According to PBEsol, wurtzite boron nitride (uniaxial strain ε = -1.2% along [11-20]) has an energy relative to the unstrained cell of 2.551 meV/atom and a uniaxial stress, positive in tension of -11.58 GPa.
At the HSEsol level, Ag10PtAu [#69] (under biaxial strain of +3% in the (100) plane) (remark: doubtful) shows an energy relative to the unstrained cell of 17.34 meV/atom.
According to LDA, Ba2ZnF6 [#164] (+1.5% strain along the [0001] axis, no transverse cell relaxation) has an energy relative to the unstrained cell of 1.510 meV/atom and a uniaxial stress, positive in tension of 2.354 GPa.
At the LDA level, YAl2 [P6/mmm] (-2% biaxial strain in the (0001) plane) (remark: doubtful) shows an energy relative to the unstrained cell of 8.845 meV/atom.
According to MACE-MPA-0 (machine-learned potential), YCuMnGe2 [#119] (uniaxial strain ε = +1.5% along [110]) has an energy relative to the unstrained cell of 1.520 meV/atom and a uniaxial stress, positive in tension of 1.843 GPa.
According to PET-OMat-S (machine-learned potential), SrCu2SiS3Se [P1] (+1.6% biaxial strain in the (001) plane) has an energy relative to the unstrained cell of 3.948 meV/atom and a mean in-plane stress, positive in tension of 1.775 GPa.
At the PBEsol level, chalcopyrite zinc tin arsenide [#122] (uniaxial strain ε = -2.4% along [001]) shows an energy relative to the unstrained cell of 2.511 meV/atom and a uniaxial stress, positive in tension of -1.336 GPa.
According to GFN1-xTB (tight binding), 3R-tungsten disulphide (under biaxial strain of -2.4% in the (0001) plane) (remark: doubtful: it relaxed to a cell whose proportions differ from the given one's by over 8%) has an energy relative to the unstrained cell of 15.43 meV/atom and a mean in-plane stress, positive in tension of -6.348 GPa.